{"compound": "CH2C adsorbed on the Mo (111) facet", "method": "rev-vdW-DF2", "shortest interfacial C–Mo bond, adsorbate C to surface Mo [Å]": 2.12, "adsorbate C–C bond length [Å]": 1.43, "C–H bond distance in the adsorbate [Å]": 1.10}
{"compound": "non-crystalline Ta2O5 with 4.7 surface OH groups per square nanometer", "system": "reaction O-H* + Ru(EtCp)(NC4H4) → O-Ru(EtCp)* + pyrrole (Ru(EtCp)(NC4H4) = (ethylcyclopentadienyl)(pyrrolyl)ruthenium), surface cell area 1.27 nm², p = 10 Pa", "method": "transition-state theory on ωB97M-V//r²SCAN+rVV10", "remark": "r2SCAN+rVV10 missed its lab check on sticking probabilities; a lower path may exist; one patch of a glass that a learned potential made; the slab has a lower form", "Arrhenius activation energy of the reaction from the adsorbed state at 250 °C [eV]": 1.45, "log10 k_fwd (k_fwd in s⁻¹, adsorbed reactant) at 250 °C": -1.0, "log10 of the back-reaction rate constant in s⁻¹ at 250 °C": 9.8, "log10 of the reaction probability at 250 °C": -1.8}
{"compound": "an isolated pair of neutral Rh and Tl atoms", "system": "lowest electronic state found, relative to the separate atoms", "method": "scalar-relativistic LDA", "remark": "not checked against measurements; lacks spin-orbit coupling, which matters here", "potential energy of interaction with the atoms 1.8 Å apart [eV]": 4.928, "potential energy of interaction with the atoms 2 Å apart [eV]": -0.688, "potential energy of interaction with the atoms 2.2 Å apart [eV]": -2.799, "potential energy of interaction with the atoms 2.4 Å apart [eV]": -3.295}
{"compound": "Si0.5Ge0.5(100)-(2×1), with one H on each dimer atom, then modified (H replaced by F: 3.3 per nm²)", "system": "recoil ejection of F from the surface, kick along the outward normal to the F atom, which has 1 F-Si bond to the surface and is outermost, 1.22 nm² cell at 0 K", "method": "HSE06 on r²SCAN geometries", "remark": "not checked against measurements", "frozen-geometry removal energy E_rem of neutral F [eV]": 5.73}
{"compound": "a-InGaZnO4 model prepared by cooling at 270 K/ps", "system": "Ga atom (bonded to 4 O; 3.36 Å from the defect) at an O vacancy (charge 0; the missing O was bonded to 2 In and 1 Ga; nearest metals In at 1.0 Å, In at 2.2 Å, Ga at 2.9 Å, Ga at 3.4 Å and Zn at 3.7 Å)", "method": "r²SCAN", "remark": "not checked against measurements; a learned potential made the glass; the structure isn't a minimum in HSE06; with the core hole its sign may differ", "initial-state Ga 1s core-level shift (CLS) from the mean Ga binding energy in the defect-free film [eV]": 0.03, "initial-state ΔBE(Ga 1s) vs. the same atom without the defect [eV]": -0.63}
{"compound": "silicon (100) surface in the 2×1 reconstruction with one chlorine atom bonded to each dimer atom", "system": "surface Si atom (bonded to 3 Si, and to F of the adsorbate; 3.2 Å below the adsorbate-free surface's top heavy atom) beside reacted NF3 (split into N (on Si) and 3 × F (on Si)), at a coverage of 0.85/nm²", "method": "PBEsol ΔSCF on r²SCAN+rVV10 geometries", "remark": "other products may be lower", "Si 2p3/2 binding energy (referenced to the vacuum level of the adsorbate-free surface, calibrated to one measured line) [eV]": 106.06, "Si 2p3/2 BE shift from the substrate signal [eV]": 1.05}
{"compound": "free-standing HfO2(111) (cubic P-43m parent phase, thickness of 5 cation layers)", "system": "pristine surface, fixed symmetry", "method": "r²SCAN+rVV10", "remark": "not checked against measurements; keeps its phase only while its symmetry is held", "avg. O bond length (O CN = 3, higher-E_vac side) [Å]": 2.21, "mean Bader charge on O atoms coordinated to 3 cations on the higher-vacuum-level face [e]": -1.35, "avg. O bond length (O CN = 4, higher-E_vac side) [Å]": 2.19, "mean Bader charge on O atoms coordinated to 4 cations on the higher-vacuum-level face [e]": -1.34}
{"compound": "hydroxylated m-ZrO2(-111) with 4.5 × 10¹⁴ bridging OH/cm²", "system": "bis(2,4-dimethylpentadienyl)ruthenium adsorbed, surface cell area 1.33 nm², p = 10 Pa", "method": "transition-state theory on rev-vdW-DF2//r²SCAN+rVV10", "remark": "not checked against measurements", "common logarithm of the fraction of sites occupied by the intact molecule at equilibrium at 250 °C, disregarding reactions": -6.2}